1. CaLaCo4 (F-43m), neutral Ca-on-La antisite, 24-atom cell, from the pure elements: r²SCAN ΔE_f 0.0 eV
2. TaTe5 (Cmcm), neutral Te vacancy (6-fold site), 36-atom cell, Ta-rich: rVV10 (remark: doubtful) ΔE_f 0.2 eV
3. Ca2Rh3Zn (R-3m), neutral V_Rh center, supercell size: 24 atoms, reference: pure elements: PBEsol ΔE_f 1.4 eV
4. Ga6P3As2Sb (Pmm2), neutral V_P center (site 3 of 3), supercell size: 24 atoms, reference: pure elements: MACE-MPA-0 (machine-learned potential) ΔE_f 2.2 eV